Calculated properties

Compound; Case; Functional; Shortest Hf–F bond length, q = -1 [Å]; Magnitude of the Hf displacement from its lattice site for defect charge -1 [Å]
rutile magnesium fluoride; Mg-site Hf; hybrid DFT (HSE06); 2.02; 0.41